Calculated properties

TaNbRu₂ (P4/mmm), ε_biax = +1.6% in the (001) plane, all other strains zero; PBEsol (remark: doubtful); strain energy E_s 12.66 meV/atom
C (R3̄m), under uniaxial strain of +1% in the [11̄00] direction; LDA; strain energy E_s 2.504 meV/atom; applied uniaxial stress (σ > 0 for tension) 10.06 GPa
InTe (C2/m), under biaxial strain of -1.5% in the (001) plane; PBE+D3(BJ); strain energy E_s 2.508 meV/atom; mean in-plane stress σ_∥ (positive = tensile) -0.868 GPa
V2WNb2C5 (R-3m), +1% biaxial strain in the (0001) plane; PET-OMAD-S (machine-learned potential); strain energy E_s 2.695 meV/atom; mean in-plane stress σ_∥ (positive = tensile) 4.267 GPa
WMoS₃Se (Cm), under +6.75% shear between [001] and [010]; PBE+D3(BJ); strain energy E_s 22.67 meV/atom; shear component of the stress tensor 5.959 GPa
WMoS₂Se₂ (P6̄m2), ε_biax = -3.6% in the (0001) plane, all other strains zero; rev-vdW-DF2; strain energy E_s 43.95 meV/atom; mean in-plane stress σ_∥ (positive = tensile) -10.73 GPa
CoB (Pnma), under uniaxial strain of -1% in the [100] direction; PBEsol; strain energy E_s 0.703 meV/atom; applied uniaxial stress (σ > 0 for tension) -3.177 GPa
MgAg₂In (Fm3̄m), under uniaxial strain of -1.5% in the [111] direction; PBE; strain energy E_s 1.752 meV/atom; applied uniaxial stress (σ > 0 for tension) -1.937 GPa